Calculated properties

| Crystal | Space group | Case | Functional | Remark | Result |
|---|---|---|---|---|---|
| Ca3ZnO4 | Cm | - | a photodiode's simulation (drift-diffusion, with HSE06's gap and AMSET on r2SCAN's bands) | - | photodiode cut-off frequency 2.70 GHz; efficiency-bandwidth product 2.70 GHz; saturation current density J_sat 225.1 A/cm²; QE at 248 nm 100 % |
| Mg3Hg2Se5 | I-4m2 | wavelength: 940, thickness: 600, diameter: 5, bias: 1.2, gap: HSE06, bands: hse06, shift: -0.13 | a photodiode's simulation (drift-diffusion from r2SCAN+rVV10 and HSE06, with an input set by hand) | with an input set by hand | photodiode cut-off frequency 4.37 GHz; QE at 940 nm 63 %; efficiency-bandwidth product 2.76 GHz; saturation current density J_sat 1531.4 A/cm² |